Simulation summary

Re<sub>2</sub>N (P6<sub>3</sub>/mmc, No. 194), r2SCAN-relaxed structure / r2SCAN+SOC + Boltzmann transport with a constant mean free path (remark: the same calculation in r2SCAN missed its lab check) / low-field Hall coefficient R<sub>0</sub> for H ∥ a at T = 295 K -0.988 ×10⁻¹⁰ m³/C / normal Hall coefficient at 295 K in a weak magnetic field parallel to c (negative for n-type conduction) -2.05 ×10⁻¹⁰ m³/C / ordinary R<sub>H</sub> at 295 K (low-field limit, directional average, negative if electron-like) -1.34 ×10⁻¹⁰ m³/C
Si at the Cu(111)/TaN(0001) coincidence interface with N-terminated WC-type TaN, solute occupying an Cu site 2.9 Å from the interface plane, one per 0.66 nm², surface cells matched 4:3, rotated by 30°, TaN strained -0.6% and -0.6% / DFT-r2SCAN (remark: not checked against measurements; an idealized interface, with no sites tried inside the TaN) / energy of the segregated solute minus that of the solute on a substitutional site in bulk Cu 0.00 eV
Mo(PF<sub>3</sub>)<sub>6</sub> on O-precovered Mo(110) (6.8 O/nm²), A = 1.75 nm² / rev-vdW-DF2 / d<sub>max</sub>(Mo-P) within the adsorbate 2.38 angstrom / d<sub>max</sub>(F-P) within the adsorbate 1.59 angstrom
N on O's site in amorphous In-Ga-Zn oxide (In:Ga:Zn = 3:1:2), at an O site originally bonded to In at 2.10 Å, In at 2.18 Å, In at 2.21 Å, In at 2.27 Å / DFT-HSE06 (remark: a learned potential made the glass; not checked against measurements, and a related check on crystals missed; a single hole may be bound too weakly; one site in one model; includes a lasting rearrangement of the glass) / donor ionization energy (+1/0) 0.50 eV / transition level ε(+1/0) measured from the VBM 1.73 eV
alpha-titanium (P6<sub>3</sub>/mmc, No. 194), diffusion of the Zn<sub>Ti</sub>-Va<sub>Ti</sub> complex, path: the lowest for long-range travel within one plane / DFT-PBEsol (remark: a rival form or path lies close; this method missed its lab check) / migration volume (positive if pressure raises the barrier) 1.9 Å3 / dE_m/dε for in-plane biaxial strain, (001) plane (ε > 0 in tension) -65 meV/% / minimum strain derivative of the migration barrier over orientations, uniaxial stress along [100] (tensile strain positive) -58 meV/% / highest change in migration barrier per unit tensile strain over all orientations, uniaxial stress along [100] 60 meV/%
substitutional S on one Al site 5.3 Å below the Al-terminated Al<sub>3</sub>Ta(110) surface / RPBE on rescaled rev-vdW-DF2 geometries (remark: the same calculation in rev-vdW-DF2 missed its lab check on pure metals) / reaction energy for substituting S for Al, consuming H<sub>2</sub>S(g) and releasing H<sub>2</sub>(g) and Al(s) 2.14 eV
Hf<sub>0.5</sub>Zr<sub>0.5</sub>O<sub>2</sub> in the antipolar Pbca phase with Nb substituting on 12.5% of cation sites and cation vacancies on 3.12% of cation sites compensating the charge, unstressed, disorder represented by a single Zr<sub>14</sub>Hf<sub>13</sub>Nb<sub>4</sub>O<sub>64</sub> quasirandom cell / DFT-r2SCAN (remark: not checked against measurements) / minimum pseudocubic lattice parameter 5.000 angstrom / middle pseudocubic lattice parameter 5.070 angstrom / maximum pseudocubic lattice parameter 5.241 angstrom
SiO<sub>2</sub>(101) (α-cristobalite, single SiOH: 4.9 nm⁻²), Ga atom (in C2H8GaHfO3; bonded to 2 O and 2 C) of the adsorbed product of the step Hf-O-H* + GaMe3 → Hf-O-GaMe2* + CH4 (earlier: HfCl4 binds at O-H and loses Cl as HCl, then H2O replaces the grafted group's Cl with OH, releasing HCl (three times)), coverage = 0.61/nm2 / r2SCAN ΔSCF on r2SCAN+rVV10 geometries (remark: not checked against measurements; the product may have lower forms) / Ga 2p3/2 CLS (ref. Ga bound to 3 C in GaMe3 gas) -0.30 eV / initial-state part of the Ga 2p3/2 shift (relative to Ga bonded to 3 C in gaseous GaMe3) 0.23 eV / final-state (screening) part of the Ga 2p3/2 shift (relative to Ga bonded to 3 C in gaseous GaMe3) -0.53 eV
SiOF<sub>2</sub>⁻ formation by electron attachment to gas-phase SiF<sub>3</sub>O with loss of a neutral fluorine atom / PBE0-D3(BJ)//ωB97X-D3(BJ) (remark: not checked against measurements) / thermochemical threshold at 0 K 2.54 eV
amorphous oxide with a metal composition of In:Ga:Zn = 1:1:4, O vacancy (charge +1; the missing O was bonded to 3 Zn; nearest metals Zn at 1.9 Å, Zn at 1.9 Å, Zn at 2.5 Å, Zn at 3.0 Å and Zn at 3.0 Å) / LAK on r2SCAN geometries (remark: not checked against measurements; a learned potential made the glass; it may ionize in a larger cell; this form is never the stable one in HSE06) / standard deviation of the full EPR spectrum due to In, Ga and H hyperfine splittings 24.9 mT / standard deviation of the full EPR spectrum due to In, Ga and H hyperfine splittings excluding the largest-contributing nucleus 14.2 mT / participation ratio (PR) of the spin density as a fraction of a roughly 160-atom cell 0.081
Al(hfac)(CH3) adsorbed on Cu(111), hfac: hexafluoroacetylacetonate / optB88-vdW//rev-vdW-DF2 (remark: the same calculation in rev-vdW-DF2 missed its lab check) / E<sub>form</sub> (ref. Al(s), CH<sub>4</sub>(g), H<sub>2</sub>O(g), HF(g), H<sub>2</sub>(g)) 6.96 eV
an O vacancy with added F near the interface of amorphous HfO2 on amorphous SiO2, 0.3 Å into the amorphous HfO2 from interface 1 / DFT-r2SCAN (remark: one site in one model; its depth differs with its charge; not checked against measurements) / detachment energy of fluorine as a free atom, with the charge state staying at +1 7.09 eV
B<sub>4</sub>C (tetraboron carbide) (Cm, No. 8), substitutional Ge impurity at the C site, lattice site of multiplicity 2 and Wyckoff letter a, bonded to 6 B, bond lengths averaging 1.74 Å / r2SCAN with HSE06 band edges / only stable charge state 0.00 e
amorphous In-Ga-Zn oxide (In:Ga:Zn = 2:1:2), Zn atom (with a share of the trapped electrons; neighbours O at 1.94, 1.99 and 2.03 Å; nearest metal In at 2.56 Å; 1.8 Å from the defect) at an O vacancy (charge 0; the missing O was bonded to 2 In and 2 Zn; nearest metals Zn at 1.8 Å, In at 1.9 Å, Zn at 2.2 Å, In at 2.5 Å and In at 2.9 Å) / LAK on r2SCAN geometries (remark: such values missed their lab check; a learned potential made the glass; it may ionize in a larger cell; the sign means little, as η is near 1) / ⁶⁷Zn quadrupolar coupling constant C_Q 19.6 MHz / electric-field-gradient (EFG) asymmetry η 0.92
the reaction Ti(NH3)Cl* → TiCl* + NH3* on N/Ti-terminated TiN(100) / optB88-vdW//rev-vdW-DF2 (remark: the same calculation in rev-vdW-DF2 missed its lab check) / energy barrier for the surface reaction from the adsorbed initial state 0.56 eV
anion-substituted WZ Al<sub>0.67</sub>Sc<sub>0.33</sub>N ([P] = 2.08% of anions), unstressed, disorder represented by a single Al<sub>32</sub>Sc<sub>16</sub>PN<sub>47</sub> quasirandom cell / r2SCAN+rVV10 / static relative permittivity ε<sub>r</sub> normal to c at constant strain 9.64 / ε<sub>∥</sub>(0) for E ∥ c at fixed strain 13.43
dissociative attachment (e + TiH → Ti⁻ + H, gas phase) / PBE0-D3(BJ)//ωB97X-D3(BJ) (remark: not checked against measurements) / thermochemical threshold at 0 K 2.17 eV
a-InGaZnO<sub>4</sub> model prepared by cooling at 270 K/ps, O atom (bonded to 2 In and 1 Ga; 2.89 Å from the defect) at interstitial H (charge -1; as a hydroxyl; nearest metals Zn at 2.5 Å, Ga at 2.6 Å, Zn at 2.6 Å, Ga at 2.8 Å and In at 2.8 Å) / HSE06 on r2SCAN geometries (remark: such values missed their lab check; a learned potential made the glass; it may ionize in a larger cell; metals trap two of the electrons, and in HSE06 such forms are almost never as stable as charge +1) / ¹⁷O quadrupole coupling C_Q (eQV_zz/h) 4.01 MHz
amorphous In<sub>2</sub>O<sub>3</sub> (a-In<sub>2</sub>O<sub>3</sub>), In atom (neighbours O at 2.05, 2.15, 2.15, 2.16 and 2.33 Å; nearest metal In at 3.16 Å; 2.83 Å from the defect) at an O vacancy (charge +2; the missing O was bonded to 3 In; nearest metals In at 2.5 Å, In at 2.7 Å, In at 2.8 Å, In at 2.9 Å and In at 3.6 Å) / r2SCAN ΔSCF (remark: not checked against measurements; a learned potential made the glass; without the cell's charged background, about 0.2 eV higher per unit of positive charge) / In 3d BE shift vs. mean In BE of the defect-free film 0.43 eV
β-Si<sub>3</sub>N<sub>4</sub>(0001) carrying NH<sub>2</sub> at 6.0 per nm² and NH at 6.0 per nm², with 6.0 NH<sub>2</sub> per nm² converted to Br, removal of one surface atom as SiBr4(g), cell area 1.50 nm² / rev-vdW-DF2//r2SCAN+rVV10 (remark: not checked against measurements; an upper bound) / removal energy at the easiest site found, with any ligands taken from the surface 7.60 eV
H-covered Si(111), reaction Ge2H6(g) + H* → GeH3* + GeH4(g) (exchange with a surface group; the molecule's Ge atom gives one of its own H atoms to the leaving group, and takes the surface's) at a surface Si atom, 1.15 nm² cell / HSE06-D3(BJ)//r2SCAN+rVV10 (remark: not checked against measurements; the saddle covers only part of the step) / ΔE‡ (from the adsorbed state) 1.55 eV / transition state energy with respect to the isolated reactants 1.19 eV / reverse barrier from the adsorbed products 1.73 eV / overall activation energy, largest rise from any state to a later one, with desorption included 1.55 eV
Ca–Ga pair (neutral atoms, isolated), lowest state found, referenced to the free atoms / scalar-relativistic CCSD(T) (remark: not checked against measurements) / V(r = 0.2 Å) 11422.2 eV / V(r = 0.25 Å) 6964.5 eV / V(r = 0.3 Å) 4494.3 eV / V(r = 0.35 Å) 3063.0 eV / V(r = 0.4 Å) 2188.3 eV / V(r = 0.45 Å) 1603.1 eV
V_N near the Al<sub>2</sub>O<sub>3</sub>/GaN(0001) interface, d = 0.9 Å from interface 2 into GaN, (000-1) N-face of GaN abutting Al<sub>2</sub>O<sub>3</sub>, NN: 1 Al + 3 Ga / HISS (remark: one site in one model; one charge is only metastable; the same calculation in HSE06 missed its lab check) / ε(0/-1) − E<sub>VBM</sub>, GaN 4.37 eV
the gas-phase dissociative ionization e⁻ + GaOBr → GaO⁺ + Br + 2 e⁻ / B2GP-PLYP-D3(BJ)//ωB97X-D3(BJ) (remark: not checked against measurements) / thermochemical threshold at 0 K 13.22 eV
tetragonal (P42/nmc) Hf0.5Zr0.5O2 with Ti on 6.25% of the cation sites, clamped to the polar phase's (001) plane at +1% biaxial strain, in its own lowest orientation, one quasi-random Hf15Zr15Ti2O64 cell / r2SCAN+rVV10 (remark: the tetragonal cell is distorted, and is tetragonal only on average) / crystal density 7.922 g/cm³ / effective polar phonon frequency ω<sub>eff</sub> 249 cm⁻¹
bare Pt(111) slab, HfCl4 adsorbed on a full inhibitor layer of butanethiol (bound by BuSH → C4H9S* + ½ H2; 5.4 per nm²), less one molecule per cell,, supercell area of 1.67 nm² / optB88-vdW//r2SCAN+rVV10 (remark: not checked against measurements) / E<sub>ads</sub> of the molecule (negative = bound) -0.55 eV
thermal ALD of Rh on Rh(111) from Rh(acac)(cod), then H2, doses: 10 Pa for 2 s then 100 Pa for 10 s, with 5 s purges, acac: acetylacetonate, cod: 1,5-cyclooctadiene / a mean-field microkinetic model on r2SCAN+rVV10//rev-vdW-DF2 (worse than guessing on published processes) (remark: this model missed its lab check; the model has no sink for the precursor's carbon, so any that stays limits growth; no sign that the precursor is stable; the slab's lower magnetic state isn't used) / atomic layer deposition window, upper temperature (scanned 50–400 °C) 400 °C
Si adatom on the Si-terminated (010) surface of CrB-type ZrSi, unreconstructed, termination with the lowest surface energy / PBEsol + transition-state theory with r2SCAN vibrations (remark: the same calculation in r2SCAN missed its lab check on pure metals' adatoms) / log10 D of the defect itself, not weighted by its concentration, in cm²/s at 300 °C across [001] -10.2 / log10 of the surface-layer thickness–diffusivity product for mass transport (δD, cm^3 s^-1), 100 °C, across [001], at exact stoichiometry -30.4 / log10 of the surface-layer thickness–diffusivity product for mass transport (δD, cm^3 s^-1), 300 °C, across [001], at exact stoichiometry -23.1 / log10 of the surface-layer thickness–diffusivity product for mass transport (δD, cm^3 s^-1), 400 °C, across [001], at exact stoichiometry -21.1
ion-pair production in the gas phase (e + WBr<sub>2</sub> → WBr⁺ + Br⁻ + e) / CCSD(T)//ωB97X-D3(BJ) (remark: not checked against measurements) / thermochemical threshold at 0 K 8.39 eV
the gas-phase dissociative electron attachment e⁻ + GeMe3Cl → GeMe2Cl + CH3⁻ / B2GP-PLYP-D3(BJ)//ωB97X-D3(BJ) (remark: not checked against measurements) / thermochemical threshold at 0 K 3.42 eV
gaseous AlMe2(CH2Ph), name: (benzyl)dimethylaluminium / ωB97M-V//ωB97X-D3(BJ) (remark: not checked against measurements) / adiabatic electron affinity E<sub>ea</sub> 0.09 eV / negative-ion vertical detachment energy 0.82 eV
the second transition state in the aqueous cleavage of the Si-O bond of Si(CH3)3-OSi(OH)3 (a cluster model of a silylated oxide or low-k film) by HF with acetic acid, 3 further explicit waters, etchant at 1 mol/L, its parts already together, associative path; at this point: Si-O breaks and 3 H transfers / B3LYP-D4/C-PCM / Si(central)–O(leaving) bond length 2.081 angstrom / magnitude of the imaginary vibrational frequency 348 cm⁻¹